First-principles data

Na3LiPu2S6 (C2/m, no. 12); DFT-r2SCAN; hole mass (along b): 0.60 m_e; hole mass (at 18° from the normal to the bc plane): 5.4 m_e; hole mass (at 18° from c): 6.4 m_e
CaFeAmO4 (Cmc21, no. 36); r2SCAN+U; hole mass (along c): 4.3 m_e; hole mass (along b): 6.6 m_e; hole mass (along a): 10 m_e
AgHgAlF6 (P-31c); DFT-r2SCAN; hole mass (in the ab plane): 8.6 m_e; hole mass (along c): 7.4 m_e
AgBi3Te5 (C2/m, no. 12); r2SCAN+rVV10; hole mass (along b): 0.16 m_e; hole mass (at 20° from [101]): 0.29 m_e; hole mass (at 7° from [10−1]): 0.66 m_e